First-principles data

1. Ti2FeRu3Rh2B2 (P2/m): r2SCAN meta-GGA bulk modulus 252 GPa
2. HfV2Al4 (I4/mmm): r2SCAN meta-GGA root-mean-square Fermi velocity 3.16 10⁵ m/s, plasma frequency along a 2.16 eV, plasma frequency along b 2.16 eV, plasma frequency along c 1.42 eV
3. YZn8Sc15O32 (R-3m): HSE06 hybrid DFT net magnetic moment 0.00 μB/atom
4. Hf$_{2}$SiAsTe$_{2}$ (001) (P-4m2): r2SCAN+D4 surface energy 0.15 J/m2
5. Ru$_{3}$CeB$_{2}$ (11-21) (P6/mmm): r2SCAN meta-GGA surface energy 2.17 J/m2
6. ZnLiP (F-43m): HSE06 hybrid DFT theoretical least direct gap 2.65 eV
7. Ta$_{2}$BaNa$_{2}$O$_{7}$ (I4/mmm): r2SCAN+rVV10 (remark: with most of the surface rearranged) share of the equilibrium shape on {001} 46 %
8. ZnSiAsP (I2$_{1}$2$_{1}$2$_{1}$): r2SCAN meta-GGA volume 20.1 Å³/atom